Simulation summary

We ran DFT (PBEsol) on substitutional Al on the Si site in cubic barium silicide (1 out of 32) (remark: doubtful: the moment doesn't fit the electron count, so bands are partly filled on this k-mesh) and found that its total magnetic moment per cell is 0.750 μ_B and its largest atomic spin magnetic moment is 0.080 μ_B. When substitutional Hf on the Bi site in SrAgBiSe3 (space group P21/m) (1 out of 4) is calculated with r2SCAN meta-GGA (remark: doubtful: the moment doesn't fit the electron count, so bands are partly filled on this k-mesh), the total magnetic moment per cell is 0.555 μ_B and the largest atomic spin magnetic moment is 0.227 μ_B. We ran DFT (PBEsol) on a neutral H interstitial defect in Ba2VPO7 (space group Cm) (33 atoms/cell) and found that its total magnetic moment per cell is 1 μ_B and its largest atomic spin magnetic moment is 0.667 μ_B. When a neutral Rb monovacancy in RbNaZnS2 (space group C2/c) (30 atoms/cell) is calculated with r2SCAN+D3(BJ) (remark: doubtful: the moment doesn't fit the electron count, so bands are partly filled on this k-mesh), the total magnetic moment per cell is 0.797 μ_B and the largest atomic spin magnetic moment is 0.062 μ_B. When substitutional Zr on the In site (site 2 of 2) in monoclinic indium orthovanadate (space group C2/m) (1 out of 4) is calculated with DFT (PBEsol), the total magnetic moment per cell is 1 μ_B and the largest atomic spin magnetic moment is 0.228 μ_B. When substitutional Au on the Ge site in ilmenite-type zinc metagermanate (1 out of 8) is calculated with r2SCAN+rVV10, the total magnetic moment per cell is 1 μ_B and the largest atomic spin magnetic moment is 0.370 μ_B. When substitutional S on the O site (5-fold site) in lanthanum orthoferrite (space group Imma) (with 4.17% sulfur) is calculated with HSE12s (remark: doubtful: the run may have ended in a false, metastable or unconverged electronic or spin state), the total magnetic moment per cell is 36 μ_B and the largest atomic spin magnetic moment is 4.260 μ_B. When substitutional Ta on the Zn site in 2H-zinc(II) selenide (with 6.25% tantalum) is calculated with r2SCAN+rVV10, the total magnetic moment per cell is 2.929 μ_B and the largest atomic spin magnetic moment is 1.511 μ_B. We ran MS0 on a neutral Mg interstitial in Mg6NiO8 (space group Fm-3m) (30 atoms/cell) and found that its total magnetic moment per cell is 2 μ_B and its largest atomic spin magnetic moment is 0.923 μ_B. We ran r2SCAN meta-GGA on a neutral Na interstitial in double perovskite Cs2NaSbCl6 (space group Fm-3m) (30-atom cell) and found that its total magnetic moment per cell is 1 μ_B and its largest atomic spin magnetic moment is 0.370 μ_B. We ran DFT (PBEsol) on a neutral Ta monovacancy in Bi3TaO7 (space group C2221) (44 atoms/cell) and found that its total magnetic moment per cell is 1 μ_B and its largest atomic spin magnetic moment is 0.118 μ_B. We ran DFT (PBEsol) on substitutional vanadium on the W site in WPbO4 (space group P213) (1 out of 4) and found that its total magnetic moment per cell is 0.999 μ_B and its largest atomic spin magnetic moment is 0.276 μ_B.